At the LAK on r2SCAN geometries level, an O atom (neighbours Ga at 1.83 Å (which has 4 O), Zn at 1.95 Å (4 O), Zn at 1.97 Å (4 O); 2.98 Å from the defect) at an O vacancy holding one H (charge -1; as H on metal; the missing O was bonded to 1 In, 1 Ga and 1 Zn; nearest metals Ga at 1.7 Å, In at 2.1 Å, Zn at 2.5 Å, Ga at 2.9 Å and Ga at 3.1 Å) in non-crystalline In–Ga–Zn oxide with [In]:[Ga]:[Zn] = 1:2:1 (remark: such values missed their lab check; a learned potential made the glass; it may ionize in a larger cell; metals trap two of the electrons, and in HSE06 such forms are almost never as stable as charge +1) shows a ¹⁷O quadrupole coupling C_Q (eQV_zz/h) of 5.14 MHz and a quadrupolar asymmetry parameter ηQ of 0.34.